Computed values

* Ti<sub>3</sub>Se<sub>4</sub> (P6<sub>3</sub>/m, #176): DFT-r2SCAN density of states N(E) averaged over approximately E<sub>F</sub> ± 0.4 eV 0.596 states/eV per atom
* Ca<sub>2</sub>Ni<sub>4</sub>AlSi<sub>3</sub> (C222, #21), Pb<sub>Si</sub> defect (4-fold site), 1 in every 9 substituted: DFT-r2SCAN density of states N(E) averaged over approximately E<sub>F</sub> ± 0.4 eV 0.594 states/eV per atom
* Ba2Pt3 (C2/c), neutral Pt vacancy (site 1 of 2), 30-atom cell: r2SCAN+SOC density of states N(E) averaged over approximately E<sub>F</sub> ± 0.4 eV 0.349 states/eV per atom
* Fe<sub>2</sub>NiP (P1, #1), Mo<sub>Fe</sub> defect (next to 7 Fe, 3 Ni and 4 P), 1 in every 16 substituted: DFT-PBEsol (remark: doubtful: it relaxed to a cell whose proportions differ from the given one's by over 8%) density of states N(E) averaged over approximately E<sub>F</sub> ± 0.4 eV 0.815 states/eV per atom, spin polarization around the Fermi energy -18.83 %, M<sub>tot</sub> per cell 26.92 μ_B, highest spin magnetic moment among all atomic sites 2.227 μ_B
* 1T-SiTe2 (P-3m1): optB88-vdW (remark: doubtful) density of states N(E) averaged over approximately E<sub>F</sub> ± 0.4 eV 0.443 states/eV per atom
* Ca<sub>3</sub>Pd<sub>9</sub>B<sub>2</sub>Ge (P-3, #147), Cd<sub>Ca</sub> defect (12-fold site), 1 in every 9 substituted: r2SCAN+SOC density of states N(E) averaged over approximately E<sub>F</sub> ± 0.4 eV 0.325 states/eV per atom
* NiCuAl<sub>2</sub> (Fm-3m, #225): DFT-r2SCAN density of states N(E) averaged over approximately E<sub>F</sub> ± 0.4 eV 0.228 states/eV per atom
* SrCa<sub>3</sub>Ir<sub>2</sub>Rh<sub>6</sub> (R3m, #160): DFT-r2SCAN density of states N(E) averaged over approximately E<sub>F</sub> ± 0.4 eV 0.914 states/eV per atom, ΔE<sub>mix</sub> vs. R-3m Ca<sub>2</sub>IrRh<sub>3</sub> and R-3m Sr<sub>2</sub>IrRh<sub>3</sub> 3.385 meV per atom
* Ba<sub>4</sub>RhO (P2/m, #10), neutral Rh<sub>i</sub> defect, supercell of 24 atoms: DFT-PBEsol density of states N(E) averaged over approximately E<sub>F</sub> ± 0.4 eV 0.623 states/eV per atom
* Sn3Si5C3Ge5 (Pm): HISS density of states N(E) averaged over approximately E<sub>F</sub> ± 0.4 eV 0.036 states/eV per atom
* La<sub>2</sub>PdZnAs<sub>2</sub>O<sub>2</sub> (P-4m2, #115), Se<sub>As</sub> defect, 1 in every 8 substituted: DFT-PBEsol density of states N(E) averaged over approximately E<sub>F</sub> ± 0.4 eV 0.358 states/eV per atom
* ZrAgZnSn (Pmmm, #47), Hf<sub>Zr</sub> defect, 1 in every 8 substituted: DFT-HSE06 density of states N(E) averaged over approximately E<sub>F</sub> ± 0.4 eV 0.288 states/eV per atom
* NbRhAu (I4mm, #107), neutral v<sub>Nb</sub> defect, supercell of 27 atoms: DFT-HSE06 density of states N(E) averaged over approximately E<sub>F</sub> ± 0.4 eV 0.322 states/eV per atom
* Ca<sub>2</sub>MgPd<sub>3</sub>Sb<sub>4</sub> (P-4m2, #115): DFT-HSE06 density of states N(E) averaged over approximately E<sub>F</sub> ± 0.4 eV 0.293 states/eV per atom
* WMoRu3Co3 (P-6m2), Fe substituting for Ru, 1 in 9: DFT-PBEsol density of states N(E) averaged over approximately E<sub>F</sub> ± 0.4 eV 0.960 states/eV per atom
* Ag<sub>2</sub>Sn (P-62m, #189): DFT-HSE06 density of states N(E) averaged over approximately E<sub>F</sub> ± 0.4 eV 0.264 states/eV per atom
* Bi2Te3-type In2Te3 (R-3m), Sn substituting for In, 1 in 14: DFT (LDA) density of states N(E) averaged over approximately E<sub>F</sub> ± 0.4 eV 0.390 states/eV per atom
* V<sub>15</sub>Mn (Cmmm, #65), Ta<sub>V</sub> defect (site 1 of 7), 1 in every 30 substituted: DFT-PBEsol density of states N(E) averaged over approximately E<sub>F</sub> ± 0.4 eV 1.450 states/eV per atom
* AgCu<sub>2</sub>Al (P4mm, #99), neutral Ag<sub>Cu</sub> defect (8-fold site), supercell of 32 atoms: DFT (LDA) density of states N(E) averaged over approximately E<sub>F</sub> ± 0.4 eV 0.261 states/eV per atom
* Zr<sub>11</sub>TaCo<sub>2</sub>Ga<sub>4</sub> (Amm2, #38): DFT-PBEsol density of states N(E) averaged over approximately E<sub>F</sub> ± 0.4 eV 1.022 states/eV per atom
* Ca<sub>3</sub>YAu<sub>4</sub> (Im-3m, #229), Mg<sub>Ca</sub> defect, 1 in every 12 substituted: vdW-DF3-opt1 density of states N(E) averaged over approximately E<sub>F</sub> ± 0.4 eV 0.615 states/eV per atom
* NbRh<sub>2</sub>Zn (I4/mmm, #139), neutral Nb<sub>Zn</sub> defect, supercell of 32 atoms: DFT-r2SCAN density of states N(E) averaged over approximately E<sub>F</sub> ± 0.4 eV 0.432 states/eV per atom
* Sr<sub>4</sub>ZnIn (P4/mmm, #123), neutral v<sub>Sr</sub> defect (13-fold site), supercell of 24 atoms: DFT-HSE06 density of states N(E) averaged over approximately E<sub>F</sub> ± 0.4 eV 0.745 states/eV per atom
* Sc<sub>3</sub>Cu (Immm, #71), neutral v<sub>Sc</sub> defect (14-fold site), supercell of 36 atoms: DFT-r2SCAN density of states N(E) averaged over approximately E<sub>F</sub> ± 0.4 eV 1.131 states/eV per atom
* Ni<sub>3</sub>Zn<sub>3</sub>Ga (R-3m, #166): DFT-PBEsol density of states N(E) averaged over approximately E<sub>F</sub> ± 0.4 eV 0.420 states/eV per atom
* HfTi4Te10 (P-3m1): r2SCAN+D3(BJ) density of states N(E) averaged over approximately E<sub>F</sub> ± 0.4 eV 0.447 states/eV per atom
* Ba<sub>2</sub>Au<sub>4</sub>AgSi<sub>3</sub> (P-4m2, #115): r2SCAN+SOC density of states N(E) averaged over approximately E<sub>F</sub> ± 0.4 eV 0.387 states/eV per atom
* Sn5Ge4Si3 (Cm), neutral Si-on-Sn antisite (next to 1 Ge, 1 Si and 2 Sn), 36-atom cell: optB88-vdW density of states N(E) averaged over approximately E<sub>F</sub> ± 0.4 eV 0.128 states/eV per atom
* RuCoCu2 (P4/mmm), Pd substituting for Ru, 1 in 9: HSE03 density of states N(E) averaged over approximately E<sub>F</sub> ± 0.4 eV 0.495 states/eV per atom, spin polarization around the Fermi energy -17.69 %, highest spin magnetic moment among all atomic sites 2.260 μ_B
* TiRh<sub>4</sub>Zn<sub>2</sub>Al (P4/mmm, #123): DFT-HSE06 density of states N(E) averaged over approximately E<sub>F</sub> ± 0.4 eV 0.192 states/eV per atom
* PtCu2Al (C2/m), neutral Cu-on-Pt antisite, 36-atom cell: DFT-HSE06 density of states N(E) averaged over approximately E<sub>F</sub> ± 0.4 eV 0.241 states/eV per atom
* Co<sub>3</sub>CuAu<sub>4</sub>In<sub>4</sub> (P2/m, #10): vdW-DF-cx density of states N(E) averaged over approximately E<sub>F</sub> ± 0.4 eV 0.785 states/eV per atom, spin polarization around the Fermi energy -45.09 %, highest spin magnetic moment among all atomic sites 1.028 μ_B